1. cubic Ba6ZrO8 in Fm-3m: r2SCAN bulk modulus 80 GPa
2. monoclinic La2CoGe2 in C2/m: PET-OMat-S (machine-learned potential) bulk modulus 68 GPa
3. monoclinic ordered AgGaSe0.5Te1.5 in C2: MACE-MPA-0 (machine-learned potential) bulk modulus 39 GPa
4. rhombohedral ordered Cs0.5RbKLi0.5Bi in R-3m: MACE-MPA-0 (machine-learned potential) bulk modulus 12 GPa
5. SnSi4Ge4C in Cm: r2SCAN bulk modulus 87 GPa
6. Pt4NiAlCo4 in Cmmm: r2SCAN bulk modulus 207 GPa
7. tetragonal Ga2Te5 (digallium pentatelluride) in I4/m: PBEsol bulk modulus 23 GPa
8. rhombohedral Ag2CuAl2 in R3m: SevenNet-l3i5 (machine-learned potential) bulk modulus 93 GPa
9. monoclinic Cs2SiH2F4 in C2/m: SevenNet-l3i5 (machine-learned potential) bulk modulus 10 GPa
10. Au2Zn2Al in Cmc21: PET-OMat-S (machine-learned potential) bulk modulus 79 GPa
11. orthorhombic MnNi5 in Cmmm: MEAM (force field) bulk modulus 181 GPa
12. tetragonal V3Ru4Ni in I4/mmm: SevenNet-l3i5 (machine-learned potential) bulk modulus 240 GPa
13. tetragonal Ni6SiS2 in I4mm: PBEsol bulk modulus 172 GPa
14. trigonal Ga3NPSb in P3m1: PBEsol bulk modulus 76 GPa
15. LaPtPdAl2 in P4/nmm: PET-MAD-S 1.6 (machine-learned potential) bulk modulus 98 GPa
16. cubic ZnAg in Fd-3m: r2SCAN bulk modulus 102 GPa
17. orthorhombic Ti7VSi8 in Pmmm: PBEsol bulk modulus 149 GPa
18. Pb3CdS2Te2 in Pm: PBEsol bulk modulus 48 GPa
19. orthorhombic As5P in Aem2: LDA bulk modulus 44 GPa
20. orthorhombic Nb2Au in Fmmm: HSE12 bulk modulus 187 GPa
21. tetragonal Fe3CoNi in P4mm: EAM (force field) bulk modulus 134 GPa
22. tetragonal Ba2ScO4 in I4/mmm: MACE-MPA-0 (machine-learned potential) bulk modulus 85 GPa
23. CsRbCd2As2 in P4mm: PBEsol bulk modulus 22 GPa
24. monoclinic Sn3Ge4 in C2/m: PBEsol bulk modulus 54 GPa
25. monoclinic ordered MnP0.25Sb0.625As0.125 in Cm: MACE-MPA-0 (machine-learned potential) (remark: doubtful) bulk modulus 63 GPa
26. hexagonal Ca2Ag in P-62m: PBEsol bulk modulus 32 GPa
27. Fe2Ni5 in R-3m: MACE-MPA-0 (machine-learned potential) bulk modulus 188 GPa
28. orthorhombic Au3Sn2 in Fdd2: PET-OMat-S (machine-learned potential) bulk modulus 81 GPa
29. orthorhombic CuAgZnBr4 in P222: r2SCAN bulk modulus 22 GPa
30. monoclinic ordered ScMnSi0.25Ge0.75 in Pm: MACE-MPA-0 (machine-learned potential) (remark: not the ground state) bulk modulus 88 GPa
31. MoFeCo3 in P1: CHGNet 0.3.0 (machine-learned potential) bulk modulus 192 GPa
32. orthorhombic CaLaNiCu in Amm2: SevenNet-l3i5 (machine-learned potential) bulk modulus 48 GPa